Calculated properties

the study of doping limits (r²SCAN+rVV10, against HSE06's band edges) predicts that K2MgSe2 in Ibam has an n-type doping limit below the CBM of -0.15 eV and a p-type Fermi-level pinning energy above the valence-band maximum of 0.06 eV.
r²SCAN predicts that CaAl₅ in Cmcm, orthorhombic has a density ρ of 2.40 g cm⁻³, an energy relative to competing phases of 38 meV atom⁻¹, a cohesive energy E_c of 3.48 eV/atom and a density of states at the Fermi level of 0.38 per eV per atom.
r²SCAN gives BaGaGe(101̄4) in P6₃/mmc, hexagonal (remark: on (10−14), with the saddle 0.58 eV below the gas) a r²SCAN barrier height E_b for dissociative chemisorption of gaseous H₂O of 0.00 eV.
r²SCAN+rVV10 predicts that Ag₃InGa₂Se₆(100) in I4̄, tetragonal (remark: perhaps lowered by a distortion) has an E_surf of 0.74 J m-2.